Computed values

Calculations on a $\mathrm{Fe_{Co}}$ center (site 4 of 4) in trigonal CoCu [P3m1] (with 6.25% iron) with GGA-PBEsol yield a length of lattice vector a of 2.481 Å, a lattice parameter c of 16.31 Å, an average distance from the impurity site to the 12 nearest atoms of 2.470 Å and a relative change in volume per atom of 0.118 %.
Calculations on tetragonal CuBO$_{2}$ [I$\bar{4}$2d] with r²SCAN yield a length of lattice vector a of 4.326 Å and a lattice parameter c of 6.856 Å.
With r²SCAN, we obtain for a $\mathrm{Cd_{Al}}$ center in tetragonal InAlPAs [P$\bar{4}$m2] (with 25% cadmium) a length of lattice vector a of 4.102 Å, a lattice parameter c of 11.80 Å, an average distance from the impurity site to the 4 nearest atoms of 2.598 Å and a relative change in volume per atom of 2.603 %.
With r²SCAN, we obtain for La4RuIr [Cmmm] a length of lattice vector a of 9.546 Å, a cell length b of 9.592 Å, a lattice parameter c of 4.312 Å, a D$_{calc}$ of 7.140 g/cm^3, a mean nearest-neighbour distance of 2.862 Å and a shortest nearest-neighbor distance of 2.852 Å.
Calculations on a $\mathrm{Ti_{Y}}$ center in rhombohedral LaYO$_{2}$ [R$\bar{3}$m] (substitution level 1/7) with GGA-PBEsol yield a length of lattice vector a of 3.814 Å, a lattice parameter c of 19.05 Å, an average distance from the impurity site to the 2 nearest atoms of 1.895 Å and a relative change in volume per atom of -1.626 %.
Calculations on a $\mathrm{Mg_{In}}$ center in hexagonal Pd$_{2}$InSb [P$\bar{6}$m2] (substitution level 1/8) with r²SCAN yield a length of lattice vector a of 4.100 Å, a lattice parameter c of 5.536 Å, an average distance from the impurity site to the 6 nearest atoms of 2.767 Å and a relative change in volume per atom of -0.375 %.
Calculations on a $\mathrm{Sb_{Pb}}$ center (next to 1 S and 5 Te) in triclinic Pb$_{6}$STe$_{5}$ [P$\bar{1}$] (substitution level 1/12) with r²SCAN yield a length of lattice vector a of 4.561 Å, a cell length b of 7.894 Å, a lattice parameter c of 12.05 Å, an average distance from the impurity site to the 6 nearest atoms of 3.126 Å and a relative change in volume per atom of 0.421 %.
With r²SCAN, we obtain for Ag substituting for Zn in LaZnSi [P-6m2] (1 in 8) a length of lattice vector a of 4.233 Å, a lattice parameter c of 4.406 Å, an average distance from the impurity site to the 3 nearest atoms of 2.499 Å and a relative change in volume per atom of 0.755 %.
Calculations on a $\mathrm{Nb_{Hf}}$ center in trigonal Ba$_{3}$ScHf$_{2}$O$_{9}$ [P$\bar{3}$m1] (substitution level 1/4) with r²SCAN yield a length of lattice vector a of 5.883 Å, a lattice parameter c of 7.216 Å, an average distance from the impurity site to the 6 nearest atoms of 2.005 Å and a relative change in volume per atom of -1.372 %.
With r²SCAN, we obtain for tetragonal Sc$_{5}$InAl$_{2}$ [I4/mcm] a length of lattice vector a of 7.607 Å and a lattice parameter c of 12.26 Å.
Calculations on As substituting for S (next to 1 Cr, 2 Ga and 1 Mg) in MgCrGaS4 [Imma] (1 in 16) with r²SCAN yield a length of lattice vector a of 7.178 Å, a cell length b of 7.228 Å, a lattice parameter c of 10.46 Å, an average distance from the impurity site to the 4 nearest atoms of 2.528 Å and a relative change in volume per atom of 1.039 %.
Calculations on W substituting for V in MgV2O5 [Cmcm] (1 in 12) with r²SCAN yield a length of lattice vector a of 3.680 Å, a cell length b of 10.03 Å, a lattice parameter c of 11.05 Å, a mean dopant–nearest-neighbour distance of 1.718 Å and a relative change in volume per atom of 1.134 %.